Calculated properties

gaseous NiH(acac), name: (acetylacetonato)hydridonickel
functional: G0W0@ωB97X-D3(BJ)//ωB97X-D3(BJ)
remark: not checked against measurements
binding energy of occupied level 37 (counted from the highest, with levels of like energy grouped): 24.9 eV
binding energy of occupied level 38 (counted from the highest, with levels of like energy grouped): 31.8 eV